Computed values

DFT-HSE06 gives cubic perovskite YAlO3 [Pm-3m] a calculated smallest direct gap of 5.025 eV.
DFT-PBEsol predicts that InGaAlSb3 [Imm2] (-2% biaxial strain parallel to (100)) (remark: without LO-TO splitting) has a highest zone-center phonon frequency of 321 cm-1.
DFT-r2SCAN predicts that ordered InP0.5As0.5 [Pmn21] has a longest distance from In to its first shell of neighbours of 2.639 Å.
SevenNet-l3i5 (machine-learned potential) gives Hf2Ta2NbC5 [R-3m] a shear modulus (Hill average) of 165.6 GPa, a Young's modulus (Hill average) of 415.0 GPa, an elastic constant C11 of 487.2 GPa, an elastic constant C12 of 157.9 GPa, an elastic constant C13 of 190.1 GPa and an elastic constant C33 of 470.0 GPa.
DFT-PBE gives HfZrFe2Si2 [P-62m] a formation energy of -0.71 eV/atom.
DFT-PBE gives NbMoWTiO8 [Pm] a density of states within about 0.4 eV of the Fermi level of 0.497 states/eV per atom.
DFT-PBEsol predicts that Te2Ta2Se9 [Fdd2] has a formation energy of -0.24 eV/atom.
DFT (LDA) gives ordered Mg0.75Hg0.25F2 [Pmmm] (remark: doubtful) a hole mass (harmonic mean over directions) of 1.581 m_e.
DFT-PBEsol predicts that W3Mo3B2P2 [Amm2] has a density of states within about 0.2 eV of the Fermi level of 0.546 states/eV per atom.
PBE+D4 gives ordered Al0.75Ga0.25P [P-43m] (-1.5% uniaxial deformation along [001]) a calculated band gap of 1.48 eV.
rev-vdW-DF2 gives CuSn3O4 [P4mm] (+1% biaxial strain parallel to (001)) a density of states within about 0.2 eV of the Fermi level of 0.225 states/eV per atom, an energy relative to the unstrained cell of 1.809 meV/atom and a mean in-plane stress, positive in tension of 1.829 GPa.
DFT-PBE gives NaNbO2 [P63/mmc] a shear modulus (Hill average) of 86.88 GPa, a Young's modulus (Hill average) of 216.9 GPa, an elastic constant C11 of 353.0 GPa, an elastic constant C12 of 104.5 GPa and an elastic constant C13 of 29.55 GPa.